Calculated properties

trigonal Ba₃Ir₂Ga (P3̄1m, no. 162) / DFT (r2SCAN) / volume: 31 Å³ per atom
hexagonal LaIr₂P (P6₂22, no. 180) / DFT (r2SCAN) / density: 12.23 g/cm³ / energy above competing phases: -58 meV/atom / cohesive energy: 6.49 eV/atom / states at Fermi level: 0.25 per eV per atom